{"formula": "HCOO on the methylcyclopentadienyl-modified Rh(211) slab (initial MeCp surface density 1.7 per nm²)", "case": "slab area 1.78 × 10⁻¹⁴ cm² per cell", "xc": "optB88-vdW//rev-vdW-DF2", "remark": "the same calculation in rev-vdW-DF2 missed its lab check on clean surfaces; the layer has a lower arrangement that the search missed; the clean surface's cell may differ in width", "weakening of adsorption relative to the clean surface (positive if weaker) [eV]": -0.16}